Computed values

r²SCAN0 run on HgCdMgSe3 in Imm2 finished: calculated lowest direct bandgap = 2.331 eV
mBEEF run on Au4AgBa2As3 in P-4m2, on the lattice of Ba2AgAu4Sb3 finished: N(E) within ~0.2 eV of EF = 0.357 states/eV per atom
r²SCAN+D3(BJ) run on Mg2Cd2SSe3 in Amm2 (remark: doubtful: it includes the strain energy of another functional's geometry) finished: formation enthalpy = -1.1 eV atom⁻¹
HSE06 hybrid DFT run on MnLaSbO6 in P312 finished: lowest optical phonon frequency at Γ (imaginary shown as negative) = 120.2 cm⁻¹